polar orthorhombic (Pca21) Hf0.5Zr0.5O2 with Ga on 12.5% of the cation sites and compensating vacancies on 3.12% of the O sites, clamped to the polar phase's (111) plane at +2% biaxial strain, in its own lowest orientation, one quasi-random Hf14Zr14Ga4O62 cell by r2SCAN meta-GGA (remark: not checked against measurements; the polar phase is strongly distorted; the best-oriented polar phase is strongly distorted) → ΔE vs. polar Pca21 film -1.6 meV per formula unit
Gd-doped polar orthorhombic HfO2 (Pca2₁) with Gd on 12.5% of cation sites and charge-compensating vacancies on 3.12% of O sites, clamped to the polar phase's (111) plane at 0% biaxial strain, in its own lowest orientation, one quasi-random Hf28Gd4O62 cell by r2SCAN meta-GGA (remark: not checked against measurements) → ΔE vs. polar Pca21 film 0.0 meV per formula unit